Calculated properties

compound, system, functional, remark, result
amorphous InGaZnO₄ quenched at 3 K/ps, "In atom (bonded to 4 O at 2.01 to 2.14 Å), defect-free, melt-quenched sample 3", HSE06 on r²SCAN geometries, "such values missed their lab check, which had only other elements; a learned potential made the glass", ¹¹⁵In nuclear quadrupole coupling constant (C_Q) 312 MHz
methylated amorphous SiO₂ with 2.8 × 10¹⁴ Si-CH₃/cm² and 1.4 × 10¹⁴ OH/cm² (SiOCH model), "reaction O-H* + Hf(NO3)4 → O-Hf(NO3)3* + HNO3, 1.45 nm² supercell", r²SCAN+rVV10, not checked against measurements; one patch of a glass that a learned potential made; other bonds change too; the product isn't quite the equation's; the slab may have a lower form, "reaction energy including product desorption, relative to the separated reactants -0.14 eV"
BPSG with an atomic ratio B:P:Si = 3:2:14 (modeled as Si₂₈B₆P₄O₇₅), "reaction Si-O + H2O → Si-OH + H-O of one molecule with one Si-O bond, a single typical 1.61 Å bond between the attacked Si (bound to 4 O) and the leaving O (bound to 2 Si, bond angle 144°)", transition-state theory on r²SCAN+rVV10, not checked against measurements; the glass is a bond-switching model; other bonds change too; may be several orders of magnitude too high; no tunnelling or back reaction, log10(r/s⁻¹) for the per-bond rate r at 25 °C and an equilibrium gas pressure of 1 bar -20.7
nitrogen-doped 4H-SiC (P6_3mc) containing 1.3×10²¹ cm⁻³ of substitutional N_C (2.78% of that sublattice), "periodic supercell, dopant charge state q = 0, h site next to 4 Si, undoped r2SCAN cell parameters, site point group 3m, SOC not included", HSE06 on r²SCAN geometries, "not checked against measurements; another form is close in energy, and other methods may prefer it", "change in energy on doping of the lowest level arising from the conduction band edge splitting -0.064 eV; spectral weight carried by the lowest level arising from the conduction-band-edge splitting 92 %; ΔEC on doping, 2nd-lowest sublevel of the split edge 0.010 eV; spectral weight of the first excited sublevel of the split conduction band minimum (CBM) 8 %"